[r²SCAN] YbIn [Pm-3m, no. 221], point defect Heᵢ×, 32-atom host supercell (remark: doubtful: the average over energy may be far from the value at the Fermi level itself, and can even change the other way): DOS near E_F (about ±0.4 eV) = 4.813 states/eV per atom
[HISS] Ti₃AgAl₄ [P2/m, no. 10], point defect W_Ti (next to 8 Al and 4 Ti), 8.33% W-doped: DOS near E_F (about ±0.4 eV) = 0.399 states/eV per atom
[HSE] Ba₂Nb₅O₉ [P4/mmm, no. 123], point defect Lu_Ba, 1-in-4 replacement: DOS near E_F (about ±0.4 eV) = 0.162 states/eV per atom
[GGA-PBEsol] Zr₃Pd₅ [P4/mmm, no. 123]: DOS near E_F (about ±0.4 eV) = 0.593 states/eV per atom